formula; case; method; remark; log10 of the desorption rate constant of the gaseous product in s⁻¹ at 250 °C
amorphous SiO₂ surface with an OH density of 4.1 nm⁻²; "reaction [C4H9O3P]H* + Ru(EtCp)(dmpd) → [C4H9O3P]Ru(EtCp)* + Hdmpd (Ru(EtCp)(dmpd) = (2,4-dimethylpentadienyl)(ethylcyclopentadienyl)ruthenium) at a full inhibitor layer of butylphosphonic acid (bound by BuPO3H2 + OH* → PC4H10O3* + H2O; 3.4 per nm²), 1.45 nm² cell, gas at 10 Pa"; transition-state theory on HSE06-D3(BJ)//r²SCAN+rVV10; "not checked against measurements; one patch of a glass that a learned potential made; the separated products may be too high; the slab has a lower form; with estimated vibrations"; 5.7